Fe4Rb2O9 in #166 / DFT (r2SCAN) / calculated band gap 0.00 eV